Calculated properties

crystal & symmetry & theory & ΔEf [eV per atom] \\
\hline
SrSnV2WO11 & Pc, monoclinic & DFT-r2SCAN & -2.51 \\
Mg14CdZnO16 & P4/mmm, tetragonal & DFT-HSE06 & -2.57 \\
Pb7Bi4Te11Se2 & P-1, triclinic & r2SCAN+rVV10 & -0.39 \\
CaZn2Al2Ge2 & P-3m1, trigonal & DFT-r2SCAN & -0.32 \\
Pd5InAs & P4/mmm & DFT-r2SCAN & -0.53 \\
Sc2BeBSe & P-6m2, hexagonal & DFT-r2SCAN & -1.01 \\
BaSnO2S & P4/mmm, tetragonal & r2SCAN+rVV10 & -1.89 \\
ordered GeSb0.5As1.5 & P3m1, trigonal & r2SCAN+rVV10 & -0.01 \\
Zn5Se3Cl4 & C2/m, monoclinic & DFT-HSE06 & -1.08 \\
PtHfO4 & P2/m, monoclinic & DFT-r2SCAN & -2.18 \\
Ti2O3F2 & I4_1/amd, tetragonal & DFT-r2SCAN & -3.44 \\
InTaO3 & R-3, rhombohedral & r2SCANh & -2.43 \\